DFT results

According to RPBE at r²SCAN's lattice, the complex formed by a germanium-on-aluminum substitution and interstitial nitrogen in wurtzite AlN (q = 0, point group Cs) has a nitrogen–nitrogen bond distance in the defect centre of 1.481 angstrom.